Simulation summary

- HfTe3 (001) [P21/m]/TaN (100) [Fm-3m] interface: r2SCAN+rVV10 work of separation per unit area 1.20 J/m², shortest interatomic distance across the interface 2.96 Å, work function of the film minus that of the substrate 1.94 eV
- ScSb (100) [Fm-3m]/SnO2 (110) [P42/mnm] interface: r2SCAN+rVV10 (remark: this method failed a lab check: work of separation) work of separation per unit area 1.20 J/m²
- Cu (100) [Fm-3m]/VFeSb (100) [F-43m] interface: r2SCAN+rVV10 (remark: this method failed a lab check: work of separation) work of separation per unit area 2.87 J/m²
- P63/mmc BaNiO3(10-10) on Pnma LaFeO3(110): r2SCAN+rVV10 with HSE06 band edges valence band lineup (film measured from the substrate) -0.849 eV, conduction band lineup (film measured from the substrate) -1.31 eV
- LaRh2 (110) [Fd-3m] deposited on CdTe (110) [F-43m]: r2SCAN+rVV10 with HSE06 band edges (remark: this method failed a lab check: a barrier's change between two metals on one substrate) φBn 0.173 eV, φBp 1.12 eV
- PtF4 (100) [Fdd2]/WSe2 (0001) [P63/mmc] interface, coincidence cell 2: r2SCAN+rVV10 work of separation per unit area 0.602 J/m², shortest interatomic distance across the interface 2.77 Å, potential step due to the interface dipole 4.27 eV
- K0.5Na0.5Ta0.5Nb0.5O3/BiScO3 interface, coherently strained to (001)-oriented K0.5Na0.5Ta0.5Nb0.5O3: a dielectric-dependent hybrid with spin–orbit coupling (remark: this method failed a lab check: barrier for electrons) conduction band lineup (second layer measured from the first layer) 0.967 eV
- PbTiO3 (100) [P4mm]/Nd2O3 (0001) [P-3m1] interface: r2SCAN+rVV10 work of separation per unit area 1.40 J/m², shortest interatomic distance across the interface 1.85 Å, potential step due to the interface dipole -0.110 eV
- amorphous SiO2/HfO2 with an oxide layer of P: DFT (r2SCAN) (remark: a learned potential made the glass) (E − E_crystalline oxide) per cation -0.727 eV
- P63/mmc WSe2(0001) on P312 SrGeTeO6(0001): r2SCAN+rVV10 work of separation per unit area 0.319 J/m², shortest interatomic distance across the interface 3.13 Å, potential step due to the interface dipole 0.429 eV
- LaOBr (001) [P4/nmm]/KNdTe2 (10-14) [R-3m] interface: r2SCAN+rVV10 with HSE06 band edges (remark: 4f levels left out) valence band lineup (film measured from the substrate) -3.12 eV, conduction band lineup (film measured from the substrate) 0.317 eV
- CdMg2Se3 in Cc, monoclinic: hybrid DFT (HSE06) calculated Eg 2.84 eV
- P3121 Te(10-10) on F-43m ZnTe(110): r2SCAN+rVV10 work of separation per unit area 0.382 J/m², shortest interatomic distance across the interface 2.92 Å, potential step due to the interface dipole -0.515 eV
- ZrY5N6 in C2/m, monoclinic: r2SCAN+rVV10 with HSE06's edges n-type Schottky barrier height on GaN(10−10) (r2SCAN+rVV10 with HSE06 band edges) 0.80 eV, Schottky barrier EF − EV at the junction with GaN(10−10) (r2SCAN+rVV10, HSE06-corrected band edges) 2.44 eV
- Cu (110) [Fm-3m] deposited on Ge2As2Te5 (0001) [P-3m1]: r2SCAN+rVV10 with HSE06 band edges (remark: this method failed a lab check: a barrier's change between two metals on one substrate) φBn -0.0620 eV, φBp 0.514 eV
- Fm-3m Al(110) on Pmn21 Cu2ZnSiS4(010): r2SCAN+rVV10 shortest interatomic distance across the interface 2.38 Å, potential step due to the interface dipole -0.356 eV